| compound | system | theory | remark | electronic contribution to the reaction energy [eV] | Gibbs free energy change at 200 °C for gaseous reactants and products each at 1 bar [eV] | Gibbs free energy change at 300 °C for gaseous reactants and products each at 1 bar [eV] | Gibbs free energy change at 400 °C for gaseous reactants and products each at 1 bar [eV] |
|---|---|---|---|---|---|---|---|
| reaction Ni(iPr-amd)2(g) + 5/2 [AlH(CH3)2]2(g) → NiAl3(s) + 2 Al(iPr-amd)(CH3)2(g) + CH3(g) + 5 CH4(g) | iPr-amd: N,N'-diisopropylacetamidinate | rev-vdW-DF2 | this method missed its lab check, putting depositions too far uphill | -5.93 | -8.14 | -8.63 | -9.11 |
| the reaction Rh(MeCp)(chd)(g) + 33/4 O2(g) → Rh(s) + C6H6(g) + 6 CO2(g) + 9/2 H2O(g) | chd: 1,3-cyclohexadiene | optB88-vdW//rev-vdW-DF2 | this method missed its lab check, putting depositions too far uphill | -34.94 | -36.15 | -36.44 | -36.74 |
| reaction Cu(hfac)(cod)(g) + 3 Al(C2H5)3(g) → CuAl2(s) + Al(C2H5)2(hfac)(g) + cod(g) + 7 C2H4(g) + 7/2 H2(g) | cod: 1,5-cyclooctadiene, hfac: hexafluoroacetylacetonate | optB88-vdW//rev-vdW-DF2 | this method missed its lab check, putting depositions too far uphill | 3.86 | -2.29 | -3.36 | -4.43 |
| the reaction 5 Ti(CH3)Cl3(g) + 18 SiH3N(CH3)2(g) → Ti5Si3(s) + 18 CH3NCH2(g) + 15 SiH3Cl(g) + 11 H2(g) + 5 CH4(g) | - | r²SCAN+rVV10//rev-vdW-DF2 | this method missed its lab check, putting depositions too far uphill | 26.19 | 7.30 | 4.00 | 0.67 |
| reaction Ni(CH2CHCH2)2(g) + 4 chd(g) → Ni(s) + 4 C6H6(g) + 3 C2H4(g) + 3 H2(g) | chd: 1,3-cyclohexadiene | optB88-vdW//rev-vdW-DF2 | this method missed its lab check, putting depositions too far uphill | -1.22 | -4.96 | -5.59 | -6.23 |
| reaction Ru(chd)(CO)3(g) + Al(CH3)3(g) → RuAl(s) + C6H6(g) + 1/4 C2H4(g) + 3 CO(g) + 5/2 CH4(g) | chd: 1,3-cyclohexadiene | RPBE//rev-vdW-DF2 | this method missed its lab check, putting depositions too far uphill | -0.60 | -3.61 | -4.19 | -4.76 |
| reaction Pt(acac)2(g) + 3/2 SiH(CH3)3(g) → Pt(s) + 3/2 SiH3OC(CH3)(CHC(CH3)(O))(g) + 1/2 CH3C(CH2)OH(g) + 5/2 C2H4(g) + 1/2 HCHO(g) | acac: acetylacetonate | optB88-vdW//rev-vdW-DF2 | this method missed its lab check, putting depositions too far uphill | 3.15 | 0.95 | 0.56 | 0.17 |
| reaction 0.1071 Mo5Si3(s) + SiH3Cl(g) → 0.5357 MoSi2(s) + 1/4 SiCl4(g) + 3/2 H2(g) | - | rev-vdW-DF2 | not checked against measurements | -0.61 | -0.92 | -0.97 | -1.03 |
| reaction ZrBr4(g) + 2 Si2H6(g) → ZrSi2(s) + 2 SiBr2(g) + 6 H2(g) | - | RPBE//rev-vdW-DF2 | this method missed its lab check, putting depositions too far uphill | 3.13 | 0.18 | -0.37 | -0.92 |
| the reaction CoH(PF3)4(g) + 4 SiH3Cl(g) → CoSi2(s) + 4 PF3(g) + 2 SiCl2(g) + 13/2 H2(g) | - | rev-vdW-DF2 | this method missed its lab check, putting depositions too far uphill | 2.92 | -2.42 | -3.41 | -4.40 |
| reaction Ru(hfac)2(CO)2(g) + 2 AlH3(N(CH3)3)(g) → Ru(s) + 2 AlH2(hfac)(g) + 2 N(CH3)3(g) + 2 CO(g) + H2(g) | hfac: hexafluoroacetylacetonate | RPBE//rev-vdW-DF2 | this method missed its lab check, putting depositions too far uphill | -0.70 | -3.94 | -4.56 | -5.17 |
| reaction HfI4(g) + 3/2 (CH3)3CNH2(g) → HfN(s) + CH3C(CH2)CH3(g) + 1/2 CH3C(CH3)NH(g) + 1/2 CH3I(g) + 7/2 HI(g) | - | rev-vdW-DF2 | this method missed its lab check, putting depositions too far uphill | 3.40 | 0.82 | 0.41 | -0.01 |
| reaction ZrSi2(s) + SiCl4(g) → 3 Si(s) + ZrCl4(g) | - | RPBE//rev-vdW-DF2 | this method missed its lab check, putting depositions too far uphill | -0.86 | -0.99 | -1.02 | -1.05 |
| reaction Hf(CH3)2Cp2(g) + 1/2 Si2H6(g) → HfSi(s) + 2 CpH(g) + 1/2 C2H4(g) + 1/2 H2(g) + CH4(g) | - | rev-vdW-DF2 | this method missed its lab check, putting depositions too far uphill | 0.35 | -1.18 | -1.50 | -1.82 |
| reaction of gaseous Ti(C6H6)2 with 4 SiH2I2(g) to give solid TiSi2, 2 C6H6(g), 2 SiI4(g) and 4 H2(g) | - | optB88-vdW//rev-vdW-DF2 | this method missed its lab check, putting depositions too far uphill | -1.66 | -3.01 | -3.27 | -3.53 |
| reaction Ir(C2H4)2Cp(g) + 11/8 O2(g) → Ir(s) + 3/4 CpH(g) + 2 C2H4(g) + 5/4 CO2(g) + 1/4 H2O(g) | - | rev-vdW-DF2 | this method missed its lab check, putting depositions too far uphill | -5.77 | -7.23 | -7.52 | -7.80 |
| reaction ScCp3(g) + SiH3N(CH3)2(g) → ScSi(s) + 3 CpH(g) + CH3NCH2(g) + 1/2 H2(g) | - | optB88-vdW//rev-vdW-DF2 | this method missed its lab check, putting depositions too far uphill | 3.07 | 1.14 | 0.76 | 0.39 |
| reaction 13 Al(CH3CH(CH2)CH3)3(g) + 9 Cu(P(CH3)3)(acac)(g) → Cu9Al4(s) + 9 Al(CH3CH(CH2)CH3)2(acac)(g) + 21 CH3C(CH2)CH3(g) + 9 P(CH3)3(g) + 21/2 H2(g) | acac: acetylacetonate | optB88-vdW//rev-vdW-DF2 | this method missed its lab check, putting depositions too far uphill | -8.71 | -29.54 | -33.20 | -36.87 |
| Mo deposition via MoCl5(g) + 5/4 SiH4(g) → Mo(s) + 5/4 SiCl4(g) + 5/2 H2(g) | - | optB88-vdW//rev-vdW-DF2 | this method missed its lab check, putting depositions too far uphill | -3.05 | -3.71 | -3.84 | -3.96 |
| reaction of gaseous Ni(CO)4 with 2 Si2H6(g) to give solid NiSi2, 4 CO(g), 2 H2(g) and 2 SiH4(g) | - | rev-vdW-DF2 | this method missed its lab check, putting depositions too far uphill | 1.19 | -1.92 | -2.50 | -3.08 |
| reaction Ni(CH2CHCH2)2(g) + 3 [Al(CH3)2Cl]2(g) → NiAl(s) + 2 Al(CH2CHCH2)(CH3)2(g) + 3 Al(CH3)Cl2(g) + 5 CH3(g) | - | rev-vdW-DF2 | this method missed its lab check, putting depositions too far uphill | 11.26 | 6.11 | 5.17 | 4.24 |
| reaction Co(iPr-amd)2(g) + 7/18 (CH3)2NNH2(g) → Co(s) + 17/9 HiPr-amd(g) + 7/18 CH3NCH2(g) + 5/18 CH3CN(g) + 1/3 HCN(g) | HiPr-amd: N,N'-diisopropylacetamidine, iPr-amd: N,N'-diisopropylacetamidinate | r²SCAN+rVV10//rev-vdW-DF2 | this method missed its lab check, putting depositions too far uphill | -0.05 | -1.51 | -1.79 | -2.07 |
| reaction Cu(P(CH3)3)(acac)(g) + 1/2 [Al(N(CH3)2)3]2(g) → Cu(s) + Al(N(CH3)2)2(acac)(g) + P(CH3)3(g) + CH3NCH2(g) + 1/2 H2(g) | acac: acetylacetonate | optB88-vdW//rev-vdW-DF2 | this method missed its lab check, putting depositions too far uphill | 0.28 | -1.42 | -1.72 | -2.02 |
| the reaction Mo((CH3)3CN)2(N(CH3)2)2(g) + 2 SiH2Cl2(g) → MoSi2(s) + 2 CH3C(CH2)CH3(g) + 2 CH3NCH2(g) + 2 H2(g) + N2(g) + 4 HCl(g) | - | rev-vdW-DF2 | this method missed its lab check, putting depositions too far uphill | 5.34 | -0.78 | -1.88 | -2.99 |